First-principles data

A sheet of WSSe (+1% uniaxial strain in its plane, at right angles to a shortest lattice vector) was studied in DFT (PBEsol), where its electron affinity equals 3.73 eV.

A sheet of TiPt2S2Se4 was studied in DFT (r2SCAN) (remark: doubtful), where its electron affinity equals 4.97 eV.

Within DFT (LDA), a sheet of PbO (remark: doubtful) is found to have an electron affinity of 2.49 eV.

A sheet of platinum(IV) oxide (-0.8% in-plane biaxial strain) was studied in HSE06@PBE, where its electron affinity equals 4.71 eV.

Within DFT (PBEsol), a sheet of ZnGeSe2 (remark: doubtful) is found to have an electron affinity of 5.27 eV.

Within DFT (r2SCAN), a sheet of chromium disulfide is found to have an electron affinity of 5.10 eV.

A sheet of boron nitride (+3% in-plane biaxial strain) was studied in DFT (PBE), where its electron affinity equals 1.50 eV.

Within DFT (LDA), a sheet of ordered Sn0.5Ge0.5Se (+4.5% in-plane biaxial strain) is found to have an electron affinity of 4.18 eV.

Within HSE06@PBE, a sheet of CaGeBr5Cl is found to have an electron affinity of 5.12 eV.

Within DFT (PBE), a sheet of ordered Bi2S1.5Te1.5 is found to have an electron affinity of 4.98 eV.

Within DFT (LDA), a sheet of SnGeSeTe (uniaxial ΔL/L0 = -1.6% along the in-plane direction orthogonal to a shortest lattice vector) (remark: doubtful) is found to have an electron affinity of 3.49 eV.

Within DFT (PBEsol), a sheet of germanium dibromide is found to have an electron affinity of 4.16 eV.

A sheet of platinum diselenide was studied in DFT (PBEsol), where its electron affinity equals 4.37 eV.

A sheet of ordered In0.75Ga0.25Se (+4% in-plane biaxial strain) was studied in DFT (PBEsol), where its electron affinity equals 4.82 eV.

A sheet of bismuth(III) telluride was studied in DFT (r2SCAN), where its electron affinity equals 4.40 eV.

Within DFT (PBE), a sheet of HfSSe (uniaxial ε = +0.8% along the shortest lattice translation) is found to have an electron affinity of 4.99 eV.

A sheet of TiSe2 (on the lattice of SnSe2) was studied in hybrid DFT (HSE06), where its electron affinity equals 5.10 eV.

A sheet of ordered In0.5Ga0.5S was studied in HSE03 (remark: doubtful), where its electron affinity equals 4.37 eV.

Within DFT (r2SCAN), a sheet of In3Se2S (remark: doubtful) is found to have an electron affinity of 4.26 eV.

A sheet of SnMgO2 (+2% biaxial strain in its plane) was studied in DFT (PBE), where its electron affinity equals 2.72 eV.

A sheet of AlP was studied in rSCAN, where its electron affinity equals 2.83 eV.

A sheet of indium(I) iodide was studied in DFT (LDA), where its electron affinity equals 2.86 eV.

A sheet of molybdenum disulphide (fixed MoSe2 cell) was studied in DFT (PBEsol), where its electron affinity equals 4.82 eV.

Within DFT (r2SCAN), a sheet of PtPdSe2S2 (+0.5% uniaxial strain along a shortest lattice vector) (remark: doubtful) is found to have an electron affinity of 4.47 eV.

A sheet of TlGaS2 (on the lattice of TlGaSe2) was studied in HSE06@PBE (remark: doubtful), where its electron affinity equals 4.81 eV.

Within r²SCAN+rVV10, a sheet of H2FeO2 is found to have an electron affinity of 1.13 eV.

Within DFT (PBEsol), a sheet of Hf3ZrSe7Te (+2.4% biaxial strain in its plane) is found to have an electron affinity of 5.02 eV.

Within DFT (PBE), a sheet of BiSbTe3 is found to have an electron affinity of 4.45 eV.

A sheet of In3Al2GaSe6 (+1.5% biaxial strain in its plane) was studied in WC (remark: doubtful), where its electron affinity equals 4.49 eV.

Within HSE06@PBE, a sheet of ordered BiBr1.5I1.5 (uniaxial ΔL/L0 = +2.4% along the in-plane direction orthogonal to a shortest lattice vector) (remark: doubtful) is found to have an electron affinity of 3.91 eV.

Within DFT (PBEsol), a sheet of molybdenum diselenide is found to have an electron affinity of 3.77 eV.

A sheet of tin(IV) selenide was studied in hybrid DFT (HSE06), where its electron affinity equals 5.15 eV.